DFT results

[rev-vdW-DF2] low-cristobalite SiO2(101) (single-silanol coverage: 4.9 nm⁻²), band of the C-H stretch of CH2 bonded to two C (mixed with the symmetric C-H stretch of CH2 bonded to two C; one mode per cell) at the reacting site after the step O-H* + Ir(EtCp)(cod) → O-Ir(cod)* + EtCpH (cod = 1,5-cyclooctadiene), 1.6 nm² cell (remark: such values missed their lab check in r2SCAN+rVV10; the product may have lower forms): harm. freq. = 2908 cm⁻¹